First-principles data

Formula, Case, Theory, Remark, Result
beta-silicon nitride, "As-on-N substitution, charge -1, spin 1/2, on the N site with 3 Si at a mean 1.74 Å, about C1 symmetry, nucleus: N with 3 Si at 1.71 to 1.76 Å, 1.76 Å from the atom with the most spin", r²SCAN on HSE06 geometries, "this charge is never the stable one; the sign means little, as η is near 1", ¹⁴N quadrupole coupling constant e²qQ/h 1.34 MHz
gallium(III) nitride (GaN), "Li-on-Ga substitution, charge 0, spin 1, about Cs symmetry, nucleus: N with 3 Ga at 1.89 to 1.91 Å and 1 Li at 1.91 Å, 3.4 Å from the atom with the most spin, mean of 2 alike", r²SCAN on HSE06 geometries, -, ¹⁴N quadrupole coupling constant e²qQ/h -1.70 MHz; spin density integrated over the atom's Voronoi cell 0.089 electrons